{"compound": "a-InGaZnO₄ (cooling rate 270 K/ps)", "system": "O atom (bonded to 1 In and 2 Ga; 3.75 Å from the defect) at interstitial H (charge -1; as a hydroxyl; nearest metals Zn at 2.5 Å, In at 2.7 Å, Ga at 2.9 Å, In at 3.0 Å and In at 3.0 Å)", "method": "LAK on r2SCAN geometries", "remark": "such values missed their lab check; a learned potential made the glass; it may ionize in a larger cell; metals trap two of the electrons, and in HSE06 such forms are almost never as stable as charge +1", "oxygen-17 quadrupolar coupling C_Q [MHz]": 4.46}